Computed values

crystal & space group & system & method & remark & result \\
\hline
RhSi & Pnma & K migration by the vacancy mechanism, on Si's site, paired with a vacancy of Si, axes b < a < c & DFT (r2SCAN) & not checked against measurements; activation energies built on it missed their lab check & diffusion barrier along [010] 2.22 eV; upper bound on the barrier to 3D long-range migration, Em 2.90 eV; maximum saddle-point energy of the dopant-moving jumps, with the lowest dopant–vacancy pair as zero 2.22 eV \\
dissociative attachment process e + ZrCl3(NiPr2) → Cl + ZrCl2(NiPr2)⁻ in the gas phase & - & - & ωB97M-V//ωB97X-D3(BJ) & not checked against measurements & thermochemical reaction threshold ΔE(0 K) 4.28 eV \\
TiAl3 & I4/mmm & He migration by the interstitial mechanism, in the slowest direction, along [001] & PBEsol + harmonic transition-state theory on rescaled r2SCAN geometries and vibrations & not checked against measurements; most of the impurity would be trapped at vacancies, so a measured diffusivity would be lower & log₁₀ D (D in m²/s) at 100 °C -16.8; log₁₀ D (D in m²/s) at 400 °C -11.5; log₁₀ D (D in m²/s) at 800 °C -9.1; effective activation energy of diffusivity, −kB d(ln D)/d(1/T), at 400 °C 0.88 eV; log₁₀ of the diffusivity prefactor in m²/s at 400 °C -5.0 \\
gaseous FeOCl2 & - & name: dichlorooxoiron & binary-encounter-Bethe (BEB) theory on G0W0 levels//ωB97X-D3(BJ) & not checked against measurements & electron-impact ionisation rate coefficient for Maxwellian electrons at kT = 2 eV 1.5e-16 m³/s; electron-impact ionisation rate coefficient for Maxwellian electrons at kT = 3 eV 1.6e-15 m³/s; electron-impact ionisation rate coefficient for Maxwellian electrons at kT = 5 eV 1.2e-14 m³/s; electron-impact ionisation rate coefficient for Maxwellian electrons at kT = 10 eV 7e-14 m³/s \\
amorphous form of Ga2O3 & - & O atom (bonded to 3 Ga; 3.78 Å from the defect) at an O vacancy holding one H (charge -1; as H on metal; the missing O was bonded to 3 Ga; nearest metals Ga at 1.5 Å, Ga at 1.7 Å, Ga at 2.0 Å, Ga at 3.1 Å and Ga at 3.3 Å) & LAK on r2SCAN geometries & such values missed their lab check; a learned potential made the glass; metals trap two of the electrons & C_Q(¹⁷O) 6.40 MHz \\
amorphous In-Ga mixed oxide with a molar In-to-Ga ratio of 1:2 & - & In atom (bonded to 5 O; 2.93 Å from the defect) at interstitial H (charge -1; as a hydroxyl; nearest metals Ga at 2.4 Å, Ga at 2.5 Å, Ga at 2.5 Å, In at 2.9 Å and Ga at 3.2 Å) & HSE06 on r2SCAN geometries & such values missed their lab check, which had only other elements; a learned potential made the glass; metals trap two of the electrons, and in HSE06 such forms are almost never as stable as charge +1 & ¹¹⁵In NMR quadrupolar coupling parameter C_Q 375 MHz \\
planar-constrained hexagonal h-ZnO doped with Al on 4.17% of cation sites and charge-balanced by 2.08% cation vacancies & - & stress-free, one quasi-random Zn45Al2O48 cell & HSE06 on r2SCAN+rVV10 geometries & not checked against measurements & energy relative to the wurtzite phase 115.7 meV per formula unit \\
substrate-free ultrathin film of anatase-type TiO2 (parent space group I41/amd, (101) orientation, 4 cation layers) & - & 2×1 cell, with 1 × (3 O replaced by 2 N) on each face per 39 Å² cell & r2SCAN on r2SCAN+rVV10 geometries & not checked against measurements; these methods wrongly put other TiO2 phases below rutile & energy above bulk rutile (P42/mnm) plus free NH3 and H2O at 0 K 789.6 meV per cation; energy of the parent bulk crystal relative to bulk rutile (P42/mnm) -42.5 meV per cation \\
V_O near the Al2SiO5/GaN(0001) interface & - & 0.8 Å into the amorphous Al2SiO5 from interface 1, the Ga face, (0001), of GaN against Al2SiO5 & hybrid DFT (HSE06) & one site in one model; a lower structure may be missing; this method missed its lab check & Et − Ev (+2/+1), GaN 2.48 eV \\
monoclinic HfO2 & P21/c & W on Hf's site next to a vacancy of Hf, net spin 1 μB at charge -1 and 0 μB at charge -2 & HISS & one charge is never the lowest (negative U) & generalised configuration coordinate offset ΔQ between the -1 and -2 charge states 3.35 amu^½ Å; peak atomic displacement for the -1/-2 charge-state pair 0.21 Å \\
substitutional Cl on the O site in amorphous Ga-Zn-O (Ga:Zn = 2:1) & - & - & HSE06 (relaxed in HSE06) & a learned potential made the glass; not checked against measurements; a lower hop is often missed; one hop doesn't show how mobile it is & σ over sites of the minimum single-hop migration barrier, Cl at q = +1 0.87 eV \\
amorphous TeO2 network & - & reaction Te-O + NH3 → Te-NH2 + H-O of one molecule with one Te-O bond, at one 2.03 Å bond picked as typical, with the attacked Te bonded to 4 O, and the leaving O to 2 Te at an angle of 123° to the bond & r2SCAN+rVV10 & a learned potential made the glass & calculated Eg(Γ) before the molecule arrives 3.00 eV; calculated Γ-point band gap of the supercell in the pre-reaction complex 2.73 eV \\
alpha-cristobalite SiO2 (101) surface carrying 4.9 × 10¹⁴ single silanols/cm² & - & band of the Hf-O stretch of OH bonded to Hf and Ta (mixed with the Ta-O stretch of OH bonded to Hf and Ta; one mode per cell) at the reacting site after the step Ta-O-H* + HfCl4 → Ta-O-HfCl3* + HCl (earlier: TaCl5 binds at O-H and loses Cl as HCl, then H2O replaces the grafted group's Cl with OH, releasing HCl (four times)), 1.6 nm² cell & rev-vdW-DF2 & not checked against measurements; the product may have lower forms & IR intensity per cell with the field normal to the surface 2.4 km/mol \\
Co(CH3NC(CH3)NCH2)(Me-amd) adsorbed on Co/Si-terminated CoSi2(110) & - & Me-amd: N,N'-dimethylacetamidinate & rev-vdW-DF2 & this method missed its lab check & E_form using solid Co and CH4, NH3 and H2 gases as references 7.11 eV \\
BN & F-43m & C on B's site next to a vacancy of B, charge +1, spin 3/2, about Cs symmetry, nucleus: B with 4 N at 1.53 to 1.57 Å, 3.08 Å from the atom with the most spin, mean of 2 alike & r2SCAN on HSE06 geometries & the sign means little, as η is near 1 & ¹¹B quadrupolar coupling constant CQ 0.26 MHz \\
Si(001)-(2×1) surface covered with adsorbed hydrogen & - & band of the Sn-H stretch of SnH bonded to three Si (one mode per cell) at the reacting site before the step H* + H* → H2(g) (at neighbouring atoms of two dimers in one row (Si-H and Sn-H)), 2.4 nm² cell & r2SCAN+rVV10 & - & average bond length for the stretching mode 1.716 Å; bond-projected interatomic force constant in Cartesian coordinates 12.3 eV/Å² \\
elementary step Si3H8* → SiH3SiH2* + SiH3* over the Si termination of NbSi2(10-12) in the presence of preadsorbed chlorine (9.1 atoms/nm²) & - & 1.53 nm² cell & r2SCAN+rVV10//rev-vdW-DF2 & the same calculation in rev-vdW-DF2 missed its lab check on clean surfaces' barriers; the layer has a lower arrangement that the search missed; the surface itself rearranges; the layer rearranges into a higher form than its reference, and a lower one may exist; the search may have missed a lower arrangement of the layer; may include a further rebuilding of the surface; getting through the layer probably has a higher barrier; only an estimate, as no saddle converged & transition-state energy relative to the gas-phase reactant 1.23 eV \\
alpha-aluminum oxide & #167 & rhenium substitutional on aluminum, charge +1, spin 3/2, about C3 symmetry, nucleus: O with 4 Al at 1.82 to 1.98 Å, 3.85 Å from the atom with the most spin, mean of 3 alike & r2SCAN on HSE06 geometries & in a test radical the isotropic part was over 25% off the all-electron value & a_iso(¹⁷O) -1.25 MHz; A_dip(¹⁷O) (A∥ = A_iso + 2A_dip) -0.34 MHz \\
monoclinic Al7BN8 & #8 & arsenic at an interstitial site, an ordered alloy & r2SCAN with HSE06 band edges & a lower state may be missing; the host's gap may be too narrow & trap level Et − Ev (1-/1+) 3.38 eV; trap depth Ec − Et (1-/1+) 1.71 eV; trap level Et − Ev (3-/1-) 4.25 eV; trap depth Ec − Et (3-/1-) 0.84 eV \\
lone Zr adatom on stepped Pd(111) at the B step (triangular microfacet) & - & - & r2SCAN+rVV10 & the adatom is metastable, as it's lower once it enters or rearranges the surface; the program warned about an electronic state; the slab's magnetism may be an artefact & adatom energy at the step bottom relative to the terrace -1.322 eV \\
cristobalite-like germanium diselenide & #122 & platinum substitutional on germanium & DD-RSH-CAM & a lower state may be missing & E_ZPL (electron capture, initial charge 0) 1.72 eV; Franck–Condon shift for electron capture at charge 0 0.28 eV; average phonon energy for electron capture in charge state 0 24 meV; lower bound to the Huang-Rhys S factor for electron capture at a centre in charge state 0 11.8; classical barrier height Eb for radiationless electron capture at defect charge 0 1.85 eV; emission maximum assuming radiative electron capture by a center of charge 0 1.44 eV \\
O vacancy with 2 added F atoms near the amorphous Al2O3/amorphous SiO2 interface & - & 1.7 Å into the amorphous SiO2 from interface 1 & hybrid DFT (HSE06) & one site in one model; this method missed its lab check & Fermi contact coupling of 17O at the atom carrying the most spin, charge state +1 -51.9 MHz \\
the gas-phase ligand exchange BH2Br + SiH4 → BH3 + SiH3Br & - & - & CCSD(T)//ωB97X-D3(BJ) & not checked against measurements & ΔHr(T = 298 K) 7.2 kJ/mol \\
clean AlAs(110) slab & - & reaction SbH3(g) → SbH2* + H* (dissociative adsorption; SbH2 goes to the Al atom and H to the As atom) at two bonded surface atoms (bare Al and bare As), 1.36 nm² cell & r2SCAN+rVV10 & charges from the smooth valence density & Bader charge QB (reacting As, TS) -1.34 e; Bader charge QB (reacting Al, TS) 1.93 e; Bader charge QB (reacting Sb, TS) 0.38 e; Bader charge QB (reacting H, TS) -0.39 e \\